| formula | space group | system | functional | remark | result |
|---|---|---|---|---|---|
| Pd6BiO8 | Fm-3m | neutral Pd vacancy, 30-atom cell | HSE12s | - | density of electronic states g(E) within roughly 0.4 eV on either side of the Fermi level 0.010 states/eV per atom |
| orthorhombic YMoO3 | Pnma, no. 62 | - | PBEsol+DMFT | not the ground state | computed bandgap 1.23 eV |
| hexagonal Hf3C2Sb | P6_3/mmc, no. 194 | neutral Hf self-interstitial, 36-atom cell, chemical potentials of the pure elements | optB88-vdW | doubtful: it includes the strain energy of another functional's geometry | E_form 5.40 eV |
| NiAlGe | F-43m | Co substituting for Ni, 1 in 8 | r²SCAN | - | density of electronic states g(E) within roughly 0.4 eV on either side of the Fermi level 0.369 states/eV per atom |
| rhombohedral Y3BiO6 | R-3, no. 148 | La substitutional on Y, 1 in every 12 substituted | vdW-DF2 | doubtful: it includes the strain energy of another functional's geometry | ΔE_sub 0.42 eV |
| Sr3RuO6 | R-3 | neutral O vacancy (site 2 of 2), 40-atom cell | HISS | - | total spin magnetic moment of the cell 10 μ_B; maximum local spin moment 1.965 μ_B |
| orthorhombic Ba6Mg5Ag | Cmmm, no. 65 | (100) face, slab thickness = 9.0 Å | AM05 | doubtful: it includes the strain energy of another functional's geometry | surface energy per unit area 0.58 J/m² |
| rhombohedral Sc3ZrCo8 | R3m, no. 160 | Cd substitutional on Sc (next to 12 Co, 1 Sc and 3 Zr), 1 in every 9 substituted | GGA-PBEsol | - | density of electronic states g(E) within roughly 0.4 eV on either side of the Fermi level 1.220 states/eV per atom; spin polarisation in the vicinity of the Fermi level -37.31 %; total spin magnetic moment of the cell 18.06 μ_B; maximum local spin moment 0.959 μ_B |
| monoclinic CoPdNi | C2/m, no. 12 | (100) face, slab thickness = 10.6 Å | r2SCAN+rVV10 | - | density of electronic states g(E) within roughly 0.2 eV on either side of the Fermi level 0.888 states/eV per atom; spin polarisation in the vicinity of the Fermi level -68.97 %; maximum local spin moment 2.137 μ_B |
| Bi5SbSe3Te6 | Cm | sheet, 1 layer | r2SCAN+D4 | doubtful | IP 5.64 eV |
| tetragonal Hf5SnSb2 | I4/mcm, no. 140 | (101) face, slab thickness = 10.0 Å | r²SCAN | - | vacuum work function 3.91 eV |
| tetragonal LiZnPO4 | I-4, no. 82 | - | GGA-PBEsol | without LO-TO splitting | top zone-centre optical mode 996 1/cm |
| tetragonal Sc4PtIn3 | P4/mmm, no. 123 | (110) face, slab thickness = 9.1 Å | HSE | doubtful: it includes the strain energy of another functional's geometry | surface energy per unit area 1.00 J/m² |
| InGa3Se4Te4 | P1 | - | HSE | - | D_calc 5.443 g cm⁻³; nearest-neighbor distance averaged over all atoms 2.509 Å; lattice parameter a 7.189 Å; b-axis length 7.623 Å; c lattice constant 8.051 Å; average bond length from Ga to its 4 closest atoms 2.575 Å |
| Zr2AuAl2 | P4/mbm | (100) surface, 19.7 Å film | r2SCAN+SOC | - | density of electronic states g(E) within roughly 0.2 eV on either side of the Fermi level 0.427 states/eV per atom |
| tetragonal SrRhPdP2 | I-4m2, no. 119 | (100) face, slab thickness = 8.3 Å | r2SCAN+rVV10 | - | density of electronic states g(E) within roughly 0.2 eV on either side of the Fermi level 0.445 states/eV per atom |